Calculated properties

* tetragonal BaCaSi (P4/nmm, No. 129): r²SCAN+rVV10 magnetic moment 0.0 μ_B/atom
* Cs2MnZrTa2O6F6 (C2/m): r²SCAN+U+rVV10 (remark: the magnetic order is undecided) magnetic moment 0.0 μ_B/atom
* tetragonal CsBeSb (I4/mmm, No. 139): r²SCAN+rVV10 magnetic moment 0.0 μ_B/atom
* MgAg3 (Pmmn): r2SCAN meta-GGA magnetic moment 0.0 μ_B/atom